First-principles data

amorphous WO3 surface bearing 4.1 OH groups per square nanometer, a model of the native oxide on W metal, bis(acetylacetonato)dicarbonylruthenium adsorbed, surface cell area 1.46 nm²; transition-state theory on optB88-vdW//r2SCAN+rVV10 (remark: not checked against measurements; one patch of a glass that a learned potential made); Arrhenius activation energy for molecular desorption (250 °C): 1.40 eV; log10 of the rate constant for non-dissociative desorption in s⁻¹ at 150 °C: 3.6; log10 of the rate constant for non-dissociative desorption in s⁻¹ at 250 °C: 6.8; log10 of the rate constant for non-dissociative desorption in s⁻¹ at 350 °C: 9.0; log10 of the rate constant for non-dissociative desorption in s⁻¹ at 450 °C: 10.5
AlN(10-10), with one OH on each top Al and one H on each top N, after replacing 6.5 OH per nm² by Cl, 0.93 nm² supercell; r2SCAN+rVV10 (remark: from a provisional projection; the starting surface has a lower form); avg. ICOHP (Al–N back bonds, intact), before modification, surface Al binding 1 added Cl: -5.43 eV; final-state average ICOHP of the unbroken back bonds to N of surface Al atoms having 1 added Cl neighbors: -5.33 eV
anatase TiO2 with 1 Mg for Ti and 1 O vacancy in 12 formula units, lowest arrangement found, stress-free, space group P1, the ideal anatase cell's axes a ≤ b; PBEsol on r2SCAN+rVV10 geometries (remark: this method missed its lab check); a-axis high-frequency permittivity ε_∞: 6.18; ε^∞_bb: 5.75; optical-frequency dielectric constant for E ∥ c: 5.68
O-terminated TiN(111) with 1 ML O on the sites of the next N layer and H on 1/3 of the O atoms, full inhibitor layer of butylphosphonic acid (bound by BuPO3H2 → BuPO3H2*), 1.62 nm² surface unit cell, packing density 4.9 molecules/nm²; transition-state theory on r2SCAN+rVV10 (remark: this method missed its lab check on layers' densities and losses); log10 of the rate constant for non-dissociative desorption in s⁻¹ at 150 °C: 0.6; log10 of the rate constant for non-dissociative desorption in s⁻¹ at 250 °C: 4.3; log10 of the rate constant for non-dissociative desorption in s⁻¹ at 350 °C: 6.8; log10 of the rate constant for non-dissociative desorption in s⁻¹ at 450 °C: 8.5
rutile TiO2 in No. 136, Zn_i; DD-RSH-CAM (remark: a lower state may be missing; this method missed its lab check on levels); zero-phonon transition energy for hole capture by the q = +1 defect: 3.49 eV; lattice relaxation energy for hole capture by the +1 charge state: 1.11 eV; average phonon energy for hole capture in charge state +1: 83 meV; lower bound on the HR factor for hole capture at charge +1: 13.4; classical hole capture barrier from the configuration coordinate diagram (initial charge +1): 1.29 eV; luminescence peak if a centre of charge +1 captures a hole radiatively: 2.39 eV
TiPt3 in No. 221, glide on (111) with slip vector 1/6[11-2], glide plane in the 2.26 Å interlayer gap; r2SCAN (remark: not checked against measurements; this method probably overstates the magnetism); theoretical shear strength from the maximum slope of the γ-surface slip path, with relaxation only perpendicular to the slip plane: 7.39 GPa; generalized stacking fault energy (GSFE) at the end of the slip path, relaxed only normal to the fault plane: 610 mJ/m²
reaction H2NO⁺(g) → NH2(g) + O⁺(g); ωB97M-V//ωB97X-D3(BJ) (remark: not checked against measurements; unsure, as CCSD(T) disagrees); dissociation energy at 0 K: 8.52 eV
amorphous oxide with a metal composition of In:Ga:Zn = 2:2:1, Zn atom (bonded to 4 O at 1.92 to 2.06 Å), melt-quench model no. 7, without defects; r2SCAN with semicore states (remark: such values missed their lab check; a learned potential made the glass); ⁶⁷Zn quadrupole coupling constant (C_Q): 15.7 MHz
gas-phase dissociative ionization e⁻ + Ge(vinyl)4 → Ge(vinyl)3⁺ + C2H3 + 2 e⁻; ωB97M-V//ωB97X-D3(BJ) (remark: not checked against measurements); thermochemical threshold E_th(0 K): 9.74 eV
breakup of free ZrO(OH)⁺ into the OH⁺ fragment ion and its neutral partner ZrO; ωB97M-V//ωB97X-D3(BJ) (remark: not checked against measurements; a ground state's spin is unsure; spin-contaminated); dissociation energy at 0 K: 11.47 eV
InGaZnO4 (amorphous, quench rate = 270 K/ps), O atom (bonded to 1 In and 2 Ga; 3.97 Å from the defect) at interstitial H (charge -1; as H on metal; nearest metals In at 1.8 Å, Zn at 2.1 Å, In at 2.8 Å, Ga at 3.1 Å and Zn at 3.3 Å); LAK on r2SCAN geometries (remark: such values missed their lab check; a learned potential made the glass; usually not the lowest form at this charge; includes a lasting rearrangement of the glass); ¹⁷O quadrupolar coupling constant C_Q: 4.71 MHz
SiCl3CH3 adsorbed on Si-terminated Mo5Si3(110); r2SCAN+rVV10//rev-vdW-DF2 (remark: the same calculation in rev-vdW-DF2 missed its lab check on binding energies); harmonic-oscillator adsorption free energy at 10 Pa, 200 °C: 0.76 eV; harmonic-oscillator adsorption free energy at 10 Pa, 300 °C: 1.00 eV; harmonic-oscillator adsorption free energy at 10 Pa, 400 °C: 1.23 eV
gas-phase reaction PH2Et → PH3 + C2H4; PBE0-D3(BJ); imaginary frequency of the transition state (absolute value): 1363 cm⁻¹; d_TS(C-H), breaking bond: 1.397 Å; d_TS(P-C), breaking bond: 2.485 Å; interatomic distance between phosphorus and hydrogen in the transition state, for the bond that forms: 1.684 Å
gas-phase reaction AlEtCl2 → AlHCl2 + C2H4; r2SCAN-D4//PBE0-D3(BJ) (remark: not checked against measurements); heat of reaction at 298 K (ΔH, negative if exothermic): 136.7 kJ/mol
AlMe2Cl adsorbed on hydroxylated α-Al2O3(0001), with 15.3 bridging OH per nm², adsorbed as the whole molecule, 0.73 per square nanometre; r2SCAN+rVV10 (remark: not checked against measurements; counts from the monomer, though the vapour can be largely dimers); energy of adsorption, negative when adsorption is favorable: -2.02 eV
ZrN in No. 225, random substitution of nitrogen by carbon, defect-to-lattice-site ratio 5.8:100, corresponding to 12% of the nitrogen positions; r2SCAN on PBEsol geometries; approximate percentage of the projected density of states at E_F on Zr atoms: 83 %; approximate percentage of the projected density of states at E_F on N atoms: 16 %; approximate percentage of the projected density of states at E_F on C atoms: 2 %
a-SiO2 (4.1 OH/nm²), reaction O-H* + MoCl5 → O-MoCl4* + HCl at a full inhibitor layer of butanoic acid (bound by nPrCOOH + OH* → C4H7O2* + H2O; 3.4 per nm²), less one molecule per cell,, surface cell area 1.45 nm²; HSE06-D3(BJ)//r2SCAN+rVV10 (remark: not checked against measurements; an unconfirmed saddle; one patch of a glass that a learned potential made; the slab has a lower form); energy of the transition state with respect to the separated reactants: -0.22 eV; ΔE‡ (from the adsorbed state): 0.98 eV; change in transition-state energy due to the inhibitor (inhibited − uninhibited, most favorable site on each): 0.29 eV
rutile TiO2 with 6 Hf for Ti in 8 formula units, one quasi-random cell, stress-free, space group Cm, the ideal rutile cell's axes a ≤ b; PBEsol on r2SCAN+rVV10 geometries (remark: this method missed its lab check); a-axis high-frequency permittivity ε_∞: 5.07; ε^∞_bb: 5.07; optical-frequency dielectric constant for E ∥ c: 5.79
transformation of H2O plus Ga(OH)2(PH2)(H2O) into PH3 plus Ga(OH)3(H2O) under aqueous conditions, undissociated species, c = 1 mol/L, pure H2O as implicit solvent only; PBE0-D3(BJ)/SMD//B3LYP-D4 (remark: checked against only a few measurements); reaction Gibbs energy Δ_rG at 25 °C: -9.1 kJ/mol
polar orthorhombic (Pca21) ZrO2 with Ti on 6.25% of the cation sites, on a (001) polar-phase template at -1% epitaxial strain, in its own energetically favored orientation, one Zr30Ti2O64 quasirandom configuration; HSE06 on r2SCAN+rVV10 geometries (remark: not checked against measurements); ΔE vs. polar Pca21 film: 0.0 meV per formula unit
a-HfO2 (6.7 OH/nm²), reaction O-H* + Hf(NEtMe)4 → O-Hf(NEtMe)3* + HNEtMe (Hf(NEtMe)4 = tetrakis(ethylmethylamido)hafnium) at a full inhibitor layer of butylphosphonic acid (bound by BuPO3H2 + OH* → PC4H10O3* + H2O; 3.3 per nm²), surface cell area 1.19 nm²; HSE06-D3(BJ)//r2SCAN+rVV10 (remark: not checked against measurements; a structure isn't fully relaxed; from a constrained structure, not a true saddle; one patch of a glass that a learned potential made; other bonds change too); energy of the transition state with respect to the separated reactants: 3.81 eV; ΔE‡ (from the adsorbed state): 4.63 eV; change in transition-state energy due to the inhibitor (inhibited − uninhibited, most favorable site on each): 6.00 eV
A15 Mo3Al in Pm-3n; r2SCAN + Boltzmann transport with electron-phonon scattering (remark: this method missed its lab check on Hall coefficients for a constant mean free path; may not be converged); 295 K ordinary Hall coeff. (low field, − for electrons, + for holes): 0.102 ×10⁻¹⁰ m³/C; lattice-scattering-limited Hall mobility at 295 K: 0.48 cm² V⁻¹ s⁻¹
ScBr3/ScSi(010) (Sc/Si-terminated, axis convention c < a < b); RPBE//rev-vdW-DF2 (remark: the same calculation in rev-vdW-DF2 missed its lab check; the program warned about an electronic state); E_ad (negative = bound): -2.83 eV; formation energy w.r.t. Sc(s) + HBr(g) + H2(g): -7.29 eV
reaction WFCl2⁺(g) → WCl2(g) + F⁺(g); ωB97M-V//ωB97X-D3(BJ) (remark: not checked against measurements; a ground state's spin is unsure); dissociation energy at 0 K: 14.84 eV
amorphous indium-gallium oxide (1:1 In:Ga), O atom (bonded to 1 In and 2 Ga; 2.98 Å from the defect) at an O vacancy (charge +2; the missing O was bonded to 1 In and 3 Ga; nearest metals In at 2.0 Å, Ga at 2.3 Å, Ga at 2.5 Å, Ga at 2.6 Å and Ga at 2.9 Å); LAK on r2SCAN geometries (remark: such values missed their lab check; a learned potential made the glass); ¹⁷O quadrupolar coupling constant C_Q: 5.05 MHz
Ge-O bond breaking by HF2⁻(aq) in GeO2 modeled as a Ge(OH)3-OGeH3 cluster, associative pathway, 3 additional explicit waters, etchant concentration 1 mol/L; B3LYP-D4/C-PCM (remark: this method missed its lab check); Gibbs free energy increase at 25 °C between the two points that define the ωB97M-V barrier: 38.3 kJ/mol
gas-phase negative ion formation via e⁻ + AlCl2(NiPr2) → AlCl(NiPr2)⁻ + Cl; B2GP-PLYP-D3(BJ)//ωB97X-D3(BJ) (remark: not checked against measurements); thermochemical threshold E_th(0 K): 3.42 eV
C2 adsorbed on Si-terminated Mo3Si(110); rev-vdW-DF2; sum of net atomic Bader charges over the adsorbate: -2.12 e; work function change upon adsorption at one adsorbate per 1.35 nm²: 0.03 eV; ω_max of the adsorbate (harmonic): 1476 cm⁻¹
NiSi2 in No. 225, (111) slab, outer planes as cut: Si/Si/Ni/Si at depths of 0.0/1.6/2.4/3.1 Å; optB88-vdW//rev-vdW-DF2 (remark: not checked against measurements); work function φ: 5.22 eV; vs experimental value: NiSi2 (Fm-3m): work function = 5.03 eV
surface reaction CHC* → C2* + H* on the Al-terminated γ-TiAl(110) surface; rev-vdW-DF2 (remark: not checked against measurements); energy change of the surface reaction, each species adsorbed on its own: 0.21 eV
shorted metal-ferroelectric-metal structure of Pca2_1 Hf0.5Zr0.5O2(001) with Mo(110) as top and bottom electrodes, 8 cation planes thick, ordered alloy, bcc Mo strained to fit the film, abrupt single-domain model, polarization counted from cubic fluorite, with 1/6 O removed for each outermost cation at its top interface, polarized toward the top interface, planes counted from the interface that the polarization points away from; r2SCAN+rVV10 (remark: not checked against measurements); mean net Bader charge on the cations of cation layer 1: 2.45 e; mean net Bader charge on the cations of cation layer 2: 2.67 e; mean net Bader charge on the cations of cation layer 3: 2.67 e; mean net Bader charge on the cations of cation layer 4: 2.67 e; mean net Bader charge on the cations of cation layer 5: 2.67 e; mean net Bader charge on the cations of cation layer 6: 2.67 e
N diffusion into the Al/Sc-terminated Al3Sc(111) surface, N areal density 1.1 nm⁻², from the energetically preferred site in the top 2.15 Å to that 2.15–4.3 Å below the surface; r2SCAN+rVV10 on rescaled rev-vdW-DF2 geometries (remark: not checked against measurements); overall classical barrier height (ZPE excluded): 1.46 eV